Calculated properties

[PBEsol on HSE06 geometries] Si, pair made of a Sn substitutional and a C interstitial, charge -1, spin 1/2, about Cs symmetry, nucleus: Si with 4 Si at 2.33 to 2.36 Å, 3.72 Å from the atom with the most spin, mean of 2 alike (remark: probably depends on the cell's size): net spin on the atom (in its Voronoi cell) = 0.024 electrons
[DD-PBE0 on HSE06 geometries] InP, In monovacancy, charge -2, spin 1/2, about C3v symmetry, nucleus: In with 4 P at 2.55 to 2.58 Å, 2.56 Å from the atom with the most spin, mean of 3 alike: net spin on the atom (in its Voronoi cell) = 0.006 electrons
[DFT-HSE06] c-In2O3, In-site Fe, charge 0, spin 5/2, on the In site with 6 O at a mean 2.19 Å, about C2 symmetry, nucleus: Fe with 6 O at 2.02 to 2.16 Å, part of the defect and with the most spin: net spin on the atom (in its Voronoi cell) = 4.315 electrons, net s spin on the atom (in its PAW sphere) = 0.013 electrons, net p spin on the atom (in its PAW sphere) = 0.021 electrons, net d spin on the atom (in its PAW sphere) = 4.227 electrons
[PBEsol on HSE06 geometries] hexagonal La2O3 [No. 164], interstitial O, charge +1, spin 1/2, about Ci symmetry, nucleus: La with 7 O at 2.37 to 2.75 Å, 4.11 Å from the atom with the most spin, mean of 2 alike (remark: this charge is never the stable one): net spin on the atom (in its Voronoi cell) = 0.001 electrons
[r2SCAN on HSE06 geometries] 4H-SiC [No. 186], Ti interstitial, 4H polytype, charge 0, spin 1, about Cs symmetry, nucleus: Si with 4 C at 1.79 to 1.99 Å and 1 Ti at 2.22 Å, 2.22 Å from the atom with the most spin, mean of 2 alike (remark: the ground state is unsure): net spin on the atom (in its Voronoi cell) = 0.060 electrons
[r2SCAN on HSE06 geometries] rutile SnO2 [No. 136], Sn-site Ga, charge 0, spin 1/2, about C2v symmetry, nucleus: Sn with 6 O at 2.05 to 2.08 Å, 4.19 Å from the atom with the most spin, mean of 4 alike: net spin on the atom (in its Voronoi cell) = -0.001 electrons
[r2SCAN on HSE06 geometries] alpha-quartz SiO2 [P3221], Al on Si's site next to F on O's site, charge -1, spin 1/2, about C1 symmetry, nucleus: Si with 3 O at 1.63 to 1.65 Å, with the most spin (remark: this charge is never the stable one): net spin on the atom (in its Voronoi cell) = 0.547 electrons
[DD-PBE0 on HSE06 geometries] zinc-blende Si0.5Ge0.5, Si-site Cu, an ordered alloy, charge 0, spin 1/2, about Cs symmetry, nucleus: Si with 4 Ge at 2.40 to 2.41 Å, 5.99 Å from the atom with the most spin (remark: not the lowest state that a search found; not HSE06's ground state; probably depends on the cell's size; a mean over unlike nuclei or directions; sensitive to the k-mesh): net spin on the atom (in its Voronoi cell) = 0.041 electrons
[DFT-HSE06] m-HfO2, O-site C, charge +3, spin 1/2, on the O site with 3 Hf at a mean 2.08 Å, about C1 symmetry, nucleus: Hf with 7 O at 2.07 to 2.20 Å, 2.91 Å from the atom with the most spin: net spin on the atom (in its Voronoi cell) = 0.008 electrons, net p spin on the atom (in its PAW sphere) = 0.001 electrons, net d spin on the atom (in its PAW sphere) = 0.006 electrons
[DFT-HSE06] alpha-Al2O3 [R-3c], C on O's site next to N on O's site, charge +1, spin 1, about C1 symmetry, nucleus: Al with 5 O at 1.84 to 2.00 Å and 1 C at 2.14 Å, 2.14 Å from the atom with the most spin (remark: the ground state is unsure): net spin on the atom (in its Voronoi cell) = 0.078 electrons, net s spin on the atom (in its PAW sphere) = 0.013 electrons, net p spin on the atom (in its PAW sphere) = 0.024 electrons, net d spin on the atom (in its PAW sphere) = 0.013 electrons
[DFT-HSE06] ordered Hf0.5Zr0.5O2 [No. 7], Hf-site Cu, polar orthorhombic phase, Hf and Zr in alternate (001) planes, charge +2, spin 3/2, about C1 symmetry, nucleus: Hf with 7 O at 2.04 to 2.21 Å, 3.64 Å from the atom with the most spin (remark: a lower, rearranged state exists): net spin on the atom (in its Voronoi cell) = -0.019 electrons, net s spin on the atom (in its PAW sphere) = -0.001 electrons, net p spin on the atom (in its PAW sphere) = -0.001 electrons, net d spin on the atom (in its PAW sphere) = -0.019 electrons
[DD-PBE0 on HSE06 geometries] cubic Y2O3, O monovacancy, charge -1, spin 1/2, about C1 symmetry, nucleus: Y with 6 O at 2.24 to 2.38 Å, 3.9 Å from the atom with the most spin: net spin on the atom (in its Voronoi cell) = 0.088 electrons
[r2SCAN on HSE06 geometries] beta-Si3N4, C interstitial, charge +1, spin 1/2, about C1 symmetry, nucleus: Si with 4 N at 1.70 to 1.73 Å, 2.54 Å from the atom with the most spin: net spin on the atom (in its Voronoi cell) = 0.023 electrons
[DFT-HSE06] GaN, Ga-site Ti, charge 0, spin 1/2, about Cs symmetry, nucleus: Ga with 4 N at 1.94 to 1.95 Å, 3.2 Å from the atom with the most spin, mean of 2 alike: net spin on the atom (in its Voronoi cell) = 0.005 electrons, net s spin on the atom (in its PAW sphere) = 0.003 electrons, net p spin on the atom (in its PAW sphere) = 0.003 electrons
[DFT-HSE06] InGaZnO4 [P2/m], Os on Ga's site, Ga and Zn ordered in rows, charge +2, spin 1/2, about Cs symmetry, nucleus: In with 6 O at 2.13 to 2.26 Å, 3.68 Å from the atom with the most spin, mean of 2 alike: net spin on the atom (in its Voronoi cell) = 0.003 electrons, net s spin on the atom (in its PAW sphere) = 0.001 electrons, net p spin on the atom (in its PAW sphere) = 0.002 electrons, net d spin on the atom (in its PAW sphere) = 0.001 electrons